Computed values

When the (111) surface of Sc2InS4 [Fd-3m] is calculated with r²SCAN, the surface energy is 0.45 J/m².

When the (111) surface of β-WB [Cmcm] is calculated with r2SCAN+rVV10, the surface energy is 2.69 J/m².

When the (10-2) surface of PdIrO4 [P2/m] is calculated with r²SCAN, the surface energy is 1.33 J/m².

We ran r²SCAN on the Ga₂Cd₃Te₆ (20-1) surface [C2] and found that its surface energy is 0.30 J/m².

We ran r²SCAN on the Ti₂MnMgO₆ (01-12) surface [R3] and found that its surface energy is 1.26 J/m².

We ran r²SCAN on the Co₃Fe₂Mn (10-13) surface [P-3m1] and found that its surface energy is 2.82 J/m².

When the (100) surface of Ca4Al6O13 [I-43m] is calculated with r²SCAN, the surface energy is 1.68 J/m².

We ran r2SCAN+rVV10 on the (321) surface of Ca4S3 [I-43d] (remark: perhaps lowered by a distortion) and found that its surface energy is 0.35 J/m².

When the Al₄SiC₄ (102) surface [Pnma] is calculated with r²SCAN, the surface energy is 2.04 J/m².

When the Tc₂ThSi₂ (001) surface [I4/mmm] is calculated with r²SCAN, the surface energy is 1.53 J/m².

We ran r²SCAN on the Th₂C (0001) surface [R-3m] and found that its surface energy is 0.75 J/m².

We ran PBEsol on the Pd₂MgCa₂ (001) surface [Immm] and found that its surface energy is 0.81 J/m².

When the CrBiTeO₆ (10-12) surface [P-31c] is calculated with r²SCAN, the surface energy is 0.94 J/m².

When the CaNiC₂O₆ (10-14) surface [R-3] is calculated with r2SCAN+U, the surface energy is 0.56 J/m².

When the (110) surface of Rb2HgSnSe4 [I-42m] is calculated with r²SCAN, the surface energy is 0.20 J/m².

When the (100) surface of HgZn3Te4 [Pmn21] is calculated with r²SCAN, the surface energy is 0.22 J/m².

We ran r²SCAN on the (100) surface of La3Al5O12 [Ia-3d] and found that its surface energy is 1.39 J/m².

We ran r2SCAN+rVV10 on the GaPrTe₂ (100) surface [P2₁/m] and found that its surface energy is 0.64 J/m².

When the InCa₂N (001) surface [Cmcm] is calculated with r²SCAN, the surface energy is 0.69 J/m².

When the SnCdCu₂TeS₃ (001) surface [Cm] is calculated with r²SCAN, the surface energy is 0.28 J/m².

When the CrMgB₄ (021) surface [Pbam] is calculated with PBEsol, the surface energy is 2.91 J/m².

When the (101) surface of PrPd4Sb2 [P42/mnm] is calculated with r²SCAN, the surface energy is 1.18 J/m².

We ran r²SCAN on the Ru₄TaHf₃ (103) surface [P4/mmm] and found that its surface energy is 2.51 J/m².

We ran r²SCAN on the Al₃Fe₁₂Cr₂Dy₂ (12-32) surface [R-3m] and found that its surface energy is 1.82 J/m².